DFT results

## SiGe (F-43m) with Mg replacing 1.56% of the Si atoms (3.7×10²⁰ cm⁻³), ordered alloy, periodic array of neutral dopants, at the undoped r2SCAN lattice
DFT (r2SCAN) results
remark: not checked against measurements
mean linear lattice strain if the cell were freed: 0.125 %
linear lattice strain per dopant density: 3.40 Å³
computed change in the band gap from the dopants' lattice strain alone: 0.006 eV